First-principles data

Formula	System	Theory	Remark	Result
gas-phase reaction InCl2(OtBu) → InCl2 + OtBu	-	CCSD(T)//PBE0-D3(BJ)	not checked against measurements	ΔH_diss(298 K) of the bond 305.6 kJ mol⁻¹
porous carbon-doped oxide (SiCOH) with a methyl-to-silicon ratio of 2:3 (Si₂₇C₁₈O₄₅H₅₄ supercell)	reaction Si-CH3 + H2O → Si-OH + CH4 of one molecule with one Si-CH3 bond, attack at the Si of one SiO3C1 unit, 1.84 Å bond taken as typical, leaving C attached to 3 H and 1 Si at 110°, 111° and 111° to this bond	PBE0-D3(BJ) on r2SCAN+rVV10 geometries	not checked against measurements; the glass is a bond-switching model	ΔE(free molecule + empty glass → pre-reaction complex) -0.43 eV